Calculated properties

Crystal	Space group	Case	Theory	Remark	Result
hydroxylated HfO2(001) of the monoclinic phase, with 7.6 bridging OH groups per nm²	-	reaction O-H* + (O)2GaMe* → (O)3Ga* + CH4 (later ligand exchange; following O-H* + GaMe3 → O-GaMe2* + CH4 and then O-H* + O-GaMe2* → (O)2GaMe* + CH4; the grafted Ga is bonded to three O of the surface), 1.06 nm² supercell	HSE06-D3(BJ)//r2SCAN+rVV10	not checked against measurements	reaction energy, separated-product limit, at the best site found 1.29 eV
gaseous PtMe3(NH2)	-	name: amidotrimethylplatinum	ωB97M-V//ωB97X-D3(BJ)	-	N 2p character of the orbital vacated on vertical ionization 81 %; C 2p character of the orbital vacated on vertical ionization 12 %; rms radius of the hole orbital for vertical ionization 1.7 Å
amorphous indium gallium zinc oxide with an atomic ratio of In:Ga:Zn = 1:1:4	-	H atom (neighbours Zn at 1.60 Å (which has 3 O), Zn at 1.89 Å (4 O); nearest O at 2.78 and 2.78 Å) at an O vacancy holding one H (charge 0; as H on metal; the missing O was bonded to 1 Ga and 2 Zn; nearest metals Zn at 1.7 Å, Ga at 1.8 Å, Zn at 2.1 Å, Zn at 3.1 Å and Zn at 3.2 Å)	LAK on r2SCAN geometries	a learned potential made the glass; it may ionize in a larger cell; this form is never the stable one in HSE06	site-projected s spin magnetisation (PAW sphere) 0.036 electrons
indium zinc oxide (amorphous, 1 In per 1 Zn)	-	Zn atom (neighbours O at 1.95, 2.02 and 2.02 Å; H at 1.60 Å; nearest metal Zn at 2.77 Å; 1.6 Å from the defect) at an O vacancy holding one H (charge +1; as H on metal; the missing O was bonded to 1 In and 2 Zn; nearest metals Zn at 1.8 Å, Zn at 1.9 Å, In at 2.4 Å, In at 3.4 Å and Zn at 3.5 Å)	HSE06 on r2SCAN geometries	such values missed their lab check; a learned potential made the glass	zinc-67 quadrupolar coupling C_Q -18.2 MHz; η_Q 0.14
amorphous InGaZnO4 generated with a cooling rate of 3 K/ps	-	O atom (neighbours Zn at 1.88 Å (which has 4 O), Zn at 1.93 Å (4 O), Zn at 2.11 Å (4 O), In at 2.13 Å (3 O); 2.5 Å from the defect) at an O vacancy (charge 0; the missing O was bonded to 2 In and 2 Zn; nearest metals In at 1.9 Å, In at 1.9 Å, Zn at 2.2 Å, Zn at 2.3 Å and Ga at 3.4 Å)	LAK with a full core hole on r2SCAN geometries	such values missed their lab check; a learned potential made the glass	change in oxygen K-edge X-ray absorption onset energy from that of the same atom without the defect -0.22 eV; O K-edge XAS centroid shift vs. the same atom in the defect-free structure -0.05 eV
gaseous SnF3I	-	name: trifluoroiodotin	binary-encounter-Bethe (BEB) theory on G0W0 levels//ωB97X-D3(BJ)	not checked against measurements	total electron-impact ionization cross section at 100 eV 10.7 Å²; total electron-impact ionization cross section at 200 eV 8.94 Å²; total electron-impact ionization cross section at 500 eV 5.50 Å²; total electron-impact ionization cross section at 1000 eV 3.41 Å²
initially bare diamond(100), with symmetric dimers (2×1), after adsorbing 4.0 HCl per nm²	-	1.01 nm² surface cell	rev-vdW-DF2//r2SCAN+rVV10	r2SCAN+rVV10 missed its lab check on level shifts; r2SCAN+rVV10's magnetism here may be an artefact	vacuum level shift relative to the unmodified surface, referenced to the electrostatic potential deep in the slab -0.43 eV
vacancy-compensated La-doped Pca2₁ ZrO2, La on 6.25% of cation sites and vacancies on 1.56% of O sites	-	(001)-oriented film at +3% epitaxial strain, biaxial, one Zr30La2O63 special quasirandom structure, uniform switching through the Pbcm phase, oxygen ions passing through the cation planes	GGA-PBEsol	not checked against measurements	ΔE_sw (switching barrier) 142.9 meV per formula unit; energy of the switched state relative to the initial state, with the dopant sites unchanged 6.6 meV per formula unit; switched charge density along c divided by two (P_s) 72.1 μC cm⁻²
AlAs	F-43m	knocked-on arsenic atom, 144-atom simulation box at 0 K, 4 bonded Al neighbours, knock-on along [-0.2 -1 -0.57] at 29° to the direction towards one of them, Al atom 2.1 Å forward along the recoil axis and 1.2 Å off it	r2SCAN molecular dynamics	not checked against measurements; from the kinematics of one head-on collision with a free atom	kinematic threshold energy E_th of incident Xe ions for any lasting lattice damage 30.7 eV; electron beam energy threshold for any lasting displacement damage 608 keV
the reaction SiH2I2* → SiHI2* + H* on Si-terminated TaSi2(10-12) precovered with 15.7 F per nm²	-	1.53 nm² cell	harmonic transition-state theory on r2SCAN+rVV10//rev-vdW-DF2	the same calculation in rev-vdW-DF2 missed its lab check on clean surfaces' barriers; the layer has a lower arrangement that the search missed; the surface itself rearranges; the layer rearranges into a lower form than its reference; the search may have missed a lower arrangement of the layer; may include a further rebuilding of the surface	decadic logarithm of the reactive sticking coefficient at 300 °C in the absence of blocking by the layer -10.5
pristine Ge(001)(2×1)	-	band of the antisymmetric P-H stretch of PH2 bonded to Ge (one mode per cell) at the reacting site after the step PH3(g) → PH2* + H* (at the two atoms of one dimer (bare Ge and bare Ge)), cell area 2.6 nm²	rev-vdW-DF2	not checked against measurements; the product may have lower forms	out-of-plane IR intensity per cell 2.8 km/mol
clean TiN(100) surface	-	surface Ti atom (bonded to 5 N, and to Si of the adsorbate; 0.1 Å below the adsorbate-free surface's top heavy atom) beside intact adsorbed SiCl2, coverage 0.86 × 10¹⁴ cm⁻²	PBEsol ΔSCF on r2SCAN+rVV10 geometries	its lab check passed, but had no case like this; its calibration, in a metal, may not carry over	Ti 2p3/2 core-level binding energy (CLBE, Fermi-level reference, aligned to one measured peak) 454.60 eV
thermal ALD of RuAl on Al/Ru-terminated RuAl(110) from Ru(acac)2(CO)2, then Al(C2H5)3	-	doses: 10 Pa for 2 s then 100 Pa for 10 s, with 5 s purges, acac: acetylacetonate	a mean-field microkinetic model on rev-vdW-DF2 (worse than guessing on published processes)	this model missed its lab check; the model has no sink for the precursor's carbon, so any that stays limits growth; no growth of RuAl, with solid Al2O3 favoured; that may be false, as this functional puts deposition too far uphill; the co-reactant alone keeps depositing its own metal	net Al atom uptake per ALD cycle at 300 °C 0.030 atoms/nm²; net Ru atom uptake per ALD cycle at 300 °C 0.00 atoms/nm²
β-Si3N4	P63/m	interstitial H next to interstitial H, net spin 1 μB at charge -1 and 0 μB at charge -2, in a metastable form at charge -2	HSE	one charge is never the lowest (negative U); the pair isn't bound at some charges; such barriers missed their lab check, and real ones can be far lower	E_b,n (classical, CC diagram, q = -1 before capture) 0.29 eV
zinc-blende GaAs	-	tungsten in an interstitial position, net spin moment: 1 μB for charge +1, 0 μB for charge 0	HSE	such barriers missed their lab check, and real ones can be far lower	E_b,n (classical, CC diagram, q = +1 before capture) 0.17 eV; E_b (Marcus), electron capture, q = +1 0.08 eV; Marcus barrier for hole capture in charge state 0 0.84 eV
rhombohedral BaTiO3	-	tantalum-on-titanium substitution	HSE	this method missed its lab check on levels	zero-phonon line (ZPL) for hole capture at q = 0 3.43 eV; Franck–Condon shift for hole capture at charge 0 0.87 eV; average phonon energy ⟨ħω⟩ for hole trapping at a defect of charge 0 77 meV; lower bound on the Huang–Rhys factor S for hole capture in charge state 0 11.3; classical NMP hole-capture barrier (initial charge state 0) 1.88 eV; vertical emission energy for radiative hole capture by the 0 state 2.56 eV
Al3O3N with an amorphous structure	-	reaction Al-O + H2 → Al-H + H-O of one molecule with one Al-O bond, for one typical Al–O bond of length 1.76 Å, Al bound to 2 O and 2 N, departing O bound to 3 Al, Al–O–Al angles of 93° and 137° to this bond	transition-state theory on r2SCAN+rVV10	not checked against measurements; a learned potential made the glass; other bonds change too; the attacked bond doesn't fully break; no tunnelling or back reaction	base-10 logarithm of the ZPE-inclusive rate prefactor in s⁻¹ at 25 °C 13.4; base-10 logarithm of the ZPE-inclusive rate prefactor in s⁻¹ at 400 °C 13.1; base-10 logarithm of the ZPE-inclusive rate prefactor in s⁻¹ at 900 °C 12.9
an extra Al atom in amorphous Ge2As3Se5	-	charge +3, mean over cells' lowest sites	r²SCAN	a learned potential made the glass; the guest binds to a flaw of the glass in some cells	net atomic charge of Al from Bader analysis 2.13 e; total spin magnetic moment 0.0 μ_B
the transition state for diffusion of F into the Ru(10-10) surface	-	1.4 F atoms/nm², between its most stable site up to 2.15 Å deep and that 2.15 to 4.3 Å deep	rev-vdW-DF2	-	F z-coordinate relative to the top atoms of the clean slab (positive towards vacuum) -2.89 Å; minimum F–Ru interatomic distance 1.96 Å; partial charge on F from Bader analysis -0.70 e
amorphous In-Zn oxide (In:Zn = 2:1)	-	O atom (of a hydroxyl; neighbours Zn at 1.96 Å (which has 4 O), In at 2.30 Å (6 O), In at 2.30 Å (5 O); H at 0.975 Å; 0.98 Å from the defect) at interstitial H (charge +1; as a hydroxyl; nearest metals In at 2.6 Å, Zn at 2.6 Å, In at 2.7 Å, In at 2.7 Å and In at 3.0 Å)	r²SCAN	not checked against measurements; a learned potential made the glass; includes a lasting rearrangement of the glass; without the cell's charged background, about 0.2 eV higher per unit of positive charge; with the core hole its sign may differ	initial-state O 1s core-level shift (CLS) from the mean O binding energy in the defect-free film 1.12 eV; initial-state oxygen 1s core-electron binding energy minus that of the same atom without the defect 0.93 eV
GaS	P63/mmc	β-GaS structure, uniaxial tensile stress along [0001]	r2SCAN+rVV10	the structure may change to another form before the highest stress	lateral strain in the [2-1-10] direction at 4.4% elongation -0.2 %; lateral strain in the [2-1-10] direction at 5% elongation -0.2 %; lateral strain in the [2-1-10] direction at 5.6% elongation -0.2 %; lateral strain in the [2-1-10] direction at 6.2% elongation -0.2 %; lateral strain in the [2-1-10] direction at 6.7% elongation -0.2 %; lateral strain in the [2-1-10] direction at 7.5% elongation -0.2 %
the gas-phase protolysis MoO2(acac)2 + HN(CH3)2 → MoO2(N(CH3)2)(acac) + Hacac	-	Hacac: acetylacetone (enol), acac: acetylacetonate	ωB97M-V//ωB97X-D3(BJ)	this method missed its lab check on activation energies; the saddle lies below the separated products	activation enthalpy ΔH‡ at 298 K for the singlet pathway from isolated reactants 7.7 kJ/mol
Ti(OiPr)4 adsorbed on fluorinated bixbyite In2O3(111), with 3.4 bridging F per nm²	-	adsorbed as the whole molecule, 0.56 per square nanometre	r2SCAN+rVV10	a bond of the surface opens	d_min(O_ads-In_surf) 2.25 Å; d_min(Ti_ads-O_surf) 2.10 Å; largest adsorption-induced change in Ti-O bond length 0.119 Å; largest adsorption-induced change in C-O bond length 0.037 Å
near-interfacial O_i defect in an a-Al2O3/a-InGaZnO4 stack	-	4.1 Å into the amorphous InGaZnO4 from interface 2, bonded to 1 Ga + 1 O + 1 Zn at charge 0, bonded to 1 Al + 2 In + 1 Zn at charge -2	HSE	one site in one model; a metastable level; not converged with the cell's size; its depth differs with its charge; this method missed its lab check; includes rebonding	configuration coordinate displacement ΔQ for the 0/-1 transition 22.3 amu^½ Å
interstitial H near the interface of Al2O3 on In0.5Ga0.5As(110)	-	6.0 Å into the amorphous Al2O3 from interface 2, the lower (110) face of In0.5Ga0.5As against Al2O3, bonded to 1 O at charge +1, bonded to 2 Al at charge -1	HSE	one site in one model; shallow levels aren't counted; includes a wider rearrangement of the stack; its depth differs with its charge	lowest-energy charge state with the Fermi level at the In0.5Ga0.5As valence band edge 1 e; charge state with the lowest formation energy for E_F at the CBM of In0.5Ga0.5As -1 e
hafnon (HfSiO4)	-	complex formed by a silicon-on-hafnium antisite defect and a silicon-on-hafnium antisite defect, charge -1, spin 1/2, about C1 symmetry, nucleus: Hf with 8 O at 2.06 to 2.31 Å, 3.19 Å from the atom with the most spin	DD-PBE0 on HSE06 geometries	this charge is never the stable one	spin density integrated over the atom's Voronoi cell 0.000 electrons
amorphous In-Ga-Zn oxide (In:Ga:Zn = 2:1:3)	-	O atom (bonded to 2 In and 2 Zn; 3.10 Å from the defect) at interstitial H (charge -1; as a hydroxyl; nearest metals Zn at 2.5 Å, Ga at 2.7 Å, Zn at 2.7 Å, In at 2.9 Å and In at 2.9 Å)	HSE06 on r2SCAN geometries	such values missed their lab check; a learned potential made the glass; it may ionize in a larger cell; metals trap two of the electrons, and in HSE06 such forms are almost never as stable as charge +1; includes a lasting rearrangement of the glass	electric quadrupole coupling constant C_Q of the O-17 nucleus -2.56 MHz
OH-terminated α-cristobalite SiO2(101) with 4.9 single Si-OH groups per nm²	-	band of the symmetric Hf-Cl stretch of Cl bonded to Hf (one mode per cell) at the reacting site after the step Zn-O-H* + HfCl4 → Zn-O-HfCl3* + HCl (earlier: ZnMe2 binds at O-H and loses Me as CH4, then H2O replaces the grafted group's Me with OH, releasing CH4), cell area 1.6 nm²	rev-vdW-DF2	the product may have lower forms	mean length of the bonds involved in the stretch 2.345 Å
fcc iridium(111) electrodes sandwiching roughly 10 Å of melt-quenched Ti3SiN4	-	lowest-energy of 3 small samples, listed bottom to top, close-packed rows parallel, both leads aligned	r²SCAN	a learned potential made the glass; the film has at least partly crystallized	net charge per unit area of the bottom Ir from Bader analysis -7.0 e/nm²; net Bader charge of the Ti3SiN4 normalised by interface area 13.1 e/nm²; net charge per unit area of the top Ir from Bader analysis -6.1 e/nm²
otherwise H-terminated 3C-SiC(001)-(2×1) surface	-	reaction H2(g) + Cl* → H* + HCl(g) (exchange with a surface group; the two bonds swap partners) at a surface Si atom, adjacent Si-H group, surface supercell of 1.52 nm²	rev-vdW-DF2//r2SCAN+rVV10	not checked against measurements	ΔE‡ (from the adsorbed state) 2.04 eV; E_TS relative to separated reactants 2.00 eV; backward barrier from the adsorbed products 1.35 eV
gas-phase protolysis Ti(CH3)2Cp2 + HI → Ti(CH3)Cp2I + CH4	-	-	PBE0-D3(BJ)//ωB97X-D3(BJ)	the same calculation in ωB97M-V missed its lab check on activation energies	H(TS) − ΣH(isolated starting reactants) at 298 K for step 1 of 2 on the singlet path -10.5 kJ/mol
alpha-quartz GeO2	P3121	complex formed by an oxygen monovacancy and a fluorine-on-oxygen substitution, charge -1, atom: Ge with 3 O at 1.78 to 1.79 Å and 1 Ge at 2.48 Å, 1.5 Å from the defect	r²SCAN	the vacancy's electrons may be shared out unevenly	net Bader charge on Ge in the ground state 1.84 e; shift in the QTAIM atomic charge of Ge from its value in the defect-free crystal -0.68 e